{"compound": "aluminum nitride", "system": "lithium substitutional on aluminum next to a scandium substitutional on aluminum, charge 0, spin 1, about Cs symmetry, nucleus: Li with 4 N at 1.91 to 2.16 Å, part of the defect, 2.15 Å from the atom with the most spin", "method": "HSE06", "smallest-magnitude principal component of the ⁷Li HFC tensor [MHz]": -1.36, "intermediate-magnitude principal value of the ⁷Li hyperfine tensor [MHz]": -4.41, "⁷Li A-tensor eigenvalue with the largest absolute value [MHz]": -7.62}
{"compound": "3R-indium monoselenide", "system": "interstitial manganese atom", "method": "HSE06", "remark": "a lower state may be missing; less sure for a partly filled d or f shell; this method missed its lab check", "(0/+2) defect level above the top of the valence band [eV]": 1.09, "(0/+2) defect level below the bottom of the conduction band [eV]": 0.06}
{"compound": "monoclinic gallium oxide", "system": "germanium substitutional on gallium next to a titanium substitutional on gallium, charge +1, spin 1/2, on the Ga site with 4 O at a mean 1.84 Å and the Ga site with 6 O at a mean 2.00 Å, about C1 symmetry, nucleus: Ge with 4 O at 1.75 to 1.77 Å, part of the defect, 3.34 Å from the atom with the most spin", "method": "PBEsol on HSE06 geometries", "germanium-73 quadrupole coupling constant (QCC) [MHz]": 18.6, "spin-up minus spin-down electron count in the atom's Voronoi cell [electrons]": 0.003}
{"compound": "gaseous IrBr", "system": "name: iridium monobromide", "method": "binary-encounter-Bethe (BEB) theory on Hartree-Fock orbitals with an ωB97M-V threshold", "remark": "not checked against measurements", "total electron-impact ionization cross section at 10 eV [Å²]": 0.177, "total electron-impact ionization cross section at 12 eV [Å²]": 1.04}